Simulation summary

Compound	Space group	Case	Theory	Remark	Result
VGeSi	F222, No. 22	+2.4% equibiaxial strain in (010)	r2SCAN	-	DOS near E_F (about ±0.2 eV) 0.653 states/eV per atom
SnPb6AlZr10	P-31m, No. 162	-	MACE-MPA-0 (machine-learned potential)	-	heat of formation -0.35 eV per atom
TiZr2C3	P-3m1, No. 164	-	r2SCAN+rVV10	-	DOS near E_F (about ±0.2 eV) 0.133 states/eV per atom
MoZrN2	P-3m1, No. 164	+1% equibiaxial strain in (11-20)	LDA	doubtful	average Fermi velocity 3.593 10⁵ m/s